[HSE06] wurtzite ZnO in P63mc, Al on Zn's site next to a vacancy of Zn, charge +1, spin 1, about Cs symmetry, nucleus: Zn with 4 O at 1.93 to 2.01 Å, 2.01 Å from the atom with the most spin, mean of 2 alike: quadrupole coupling eQVzz/h of ⁶⁷Zn = 17.4 MHz, field-gradient asymmetry η = 0.08, net spin on the atom (in its Voronoi cell) = 0.008 electrons, net s spin on the atom (in its PAW sphere) = -0.005 electrons, net p spin on the atom (in its PAW sphere) = -0.006 electrons, net d spin on the atom (in its PAW sphere) = 0.018 electrons